surface-hydroxylated m-HfO2(001) (7.6 OH_br/nm²), surface O atom (bonded to 2 Hf; accepting an H bond from N; 0.6 Å below the adsorbate-free surface's top heavy atom) beside reacted Zr(NMe2)4 (turned into C8H26N4Zr (with H2 from the slab, on O)), areal coverage of 0.95 per square nanometer | r2SCAN on r2SCAN+rVV10 geometries (remark: other products may be lower) | initial-state Bader charge of O (no core hole) -1.30 e | atoms-in-molecules (AIM) charge on O with the core vacancy present and its charge counted -0.78 e
monoclinic ZrO2, La_{Zr}-Ti_{Zr} pair, in the q = -1 charge state | r2SCAN meta-GGA | Bader charge on a single O atom at 0.9 Å from the defect centre -1.21 e | Bader charge on a single O atom at 2.1 Å from the defect centre -1.28 e | Bader charge on a single O atom at 2.4 Å from the defect centre -1.24 e | Bader charge on a single O atom at 2.6 Å from the defect centre -1.35 e | Bader charge on a single Zr atom at 3.0 Å from the defect centre 2.64 e | Bader charge on a single Zr atom at 3.1 Å from the defect centre 2.65 e
amorphous SiO2 with a surface OH density of 4.1 nm⁻², O atom (in ClOP; bonded to P; accepting 2 H bonds from O) of the adsorbed product of the step O-H* + O-POCl2* → (O)2POCl* + HCl (earlier: POCl3 binds at O-H and loses Cl as HCl), areal coverage of 0.69 per square nanometer | r2SCAN on r2SCAN+rVV10 geometries (remark: one small patch, and a learned potential made the glass; the surface is metastable, as it has a lower form; the product may have lower forms) | initial-state Bader charge of O (no core hole) -1.46 e | atoms-in-molecules (AIM) charge on O with the core vacancy present and its charge counted -0.81 e | core-hole-induced increase in the adsorbate's Bader electron count (overestimates CT) 0.21